First-principles data

Within PBEsol, the (010) facet of titanium molybdenum cobalt silicide (TiMoCo₂Si₂) [Pmc2₁] (13.8 Å thick) is found to have a work function of 4.04 eV.
Within PBEsol, the (11-20) surface of NiCuAl [P3m1] (4.0 Å film) is found to have a work function of 4.45 eV.
The (110) facet of tantalum tungsten oxide (TaWO₄) [I4₁md] (7.4 Å thick) was studied in r2SCAN, where its work function equals 4.88 eV.
The (101) facet of cesium manganese phosphide (CsMn₂P₂) [I4/mmm] (11.1 Å thick) was studied in PBE, where its work function equals 3.69 eV.